First-principles data

When Pd3Rb2Se4 in Fddd is calculated with r2SCAN, the cell volume per atom is 27.4 Å³/atom.

We ran PET-OMAD-S (machine-learned potential) on SiNb2N3 in P-3m1 and found that its cell volume per atom is 9.6 Å³/atom.

We ran PBEsol on Al2BiLaO6 in R3 and found that its cell volume per atom is 10.8 Å³/atom.

We ran revTPSS on AlIn2BO6 in R32 and found that its cell volume per atom is 11.5 Å³/atom.

We ran PBE on Li2AsPSe4 in P1 and found that its cell volume per atom is 22.4 Å³/atom.

When Na2BrF in P4/mmm is calculated with revPBE, the cell volume per atom is 23.0 Å³/atom.

When Al3Ga3Sb2As4 in P3m1 is calculated with PET-OMAD-S (machine-learned potential), the cell volume per atom is 24.8 Å³/atom.

We ran PBE on Ge3Sn2SiN8 in Pm and found that its cell volume per atom is 13.7 Å³/atom.